LAK on r2SCAN geometries gives a Zn atom (bonded to 4 O; 3.95 Å from the defect) at interstitial H (charge -1; as a hydroxyl; nearest metals Zn at 2.4 Å, Ga at 2.6 Å, In at 2.6 Å, In at 2.9 Å and Zn at 3.2 Å) in amorphous InGaZnO4 (remark: such values missed their lab check; a learned potential made the glass; it may ionize in a larger cell; metals trap two of the electrons, and in HSE06 such forms are almost never as stable as charge +1; includes a lasting rearrangement of the glass; the sign means little, as η is near 1) a QCC C_Q for Zn-67 of 20.6 MHz. HSE06 on r2SCAN geometries gives a Zn atom (bonded to 3 O at 1.87 to 1.91 Å) in amorphous indium-zinc oxide (1:3 In:Zn) (defect-free quenched configuration #3) (remark: such values missed their lab check; a learned potential made the glass) a QCC C_Q for Zn-67 of 51.6 MHz. LAK on r2SCAN geometries predicts that a Zn atom (bonded to 4 O; 3.30 Å from the defect) at interstitial H (charge -1; as a hydroxyl; nearest metals Zn at 2.5 Å, Zn at 2.5 Å, In at 2.5 Å, Zn at 2.6 Å and Zn at 2.8 Å) in amorphous indium-zinc oxide (1:2 In:Zn) (remark: such values missed their lab check; a learned potential made the glass; metals trap two of the electrons, and in HSE06 such forms are almost never as stable as charge +1) has a QCC C_Q for Zn-67 of -7.6 MHz. LAK on r2SCAN geometries gives a Zn atom (bonded to 4 O; to 5 O without the defect; 3.17 Å from the defect) at interstitial H (charge -1; as a hydroxyl; nearest metals Ga at 2.4 Å, Zn at 2.5 Å, Zn at 2.6 Å, Zn at 2.7 Å and Ga at 2.9 Å) in amorphous In-Ga-Zn-O (In:Ga:Zn = 1:3:6) (remark: such values missed their lab check; a learned potential made the glass; metals trap two of the electrons, and in HSE06 such forms are almost never as stable as charge +1; includes a lasting rearrangement of the glass; the sign means little, as η is near 1) a QCC C_Q for Zn-67 of -10.8 MHz. r²SCAN gives a Zn atom (neighbours O at 1.99, 2.00 and 2.02 Å; H at 1.57 Å; nearest metal In at 3.06 Å; 1.57 Å from the defect) at interstitial H (charge -1; as H on metal; nearest metals Zn at 1.6 Å, In at 2.1 Å, In at 2.9 Å, In at 3.0 Å and In at 3.1 Å) in amorphous In-Ga-Zn-O (In:Ga:Zn = 4:2:3) (remark: such values missed their lab check; a learned potential made the glass; usually not the lowest form at this charge) a QCC C_Q for Zn-67 of -24.3 MHz and an asymmetry ηQ of the quadrupole coupling tensor of 0.84. r²SCAN gives a Zn atom (bonded to 5 O at 2.01 to 2.33 Å) in amorphous In-Zn oxide (In:Zn = 1:5) (defect-free, quenched sample 2) (remark: such values missed their lab check; a learned potential made the glass) a QCC C_Q for Zn-67 of -11.0 MHz and an asymmetry ηQ of the quadrupole coupling tensor of 0.74. LAK on r2SCAN geometries predicts that a Zn atom (bonded to 4 O; 2.62 Å from the defect) at an O vacancy holding two H (charge +2; as one H on metal and a hydroxyl; the missing O was bonded to 2 Ga and 1 Zn; nearest metals Ga at 1.8 Å, Zn at 1.9 Å, Ga at 2.0 Å, Ga at 3.2 Å and Ga at 3.4 Å) in amorphous In-Ga-Zn-O (In:Ga:Zn = 1:1:4) (remark: such values missed their lab check; a learned potential made the glass) has a QCC C_Q for Zn-67 of 19.8 MHz. LAK on r2SCAN geometries gives a Zn atom (bonded to 4 O; 2.56 Å from the defect) at interstitial H (charge +1; as a hydroxyl; nearest metals Zn at 2.6 Å, In at 2.7 Å, In at 2.7 Å, In at 2.9 Å and Zn at 2.9 Å) in amorphous In-Ga-Zn-O (In:Ga:Zn = 5:1:6) (remark: such values missed their lab check; a learned potential made the glass; the sign means little, as η is near 1) a QCC C_Q for Zn-67 of -22.7 MHz.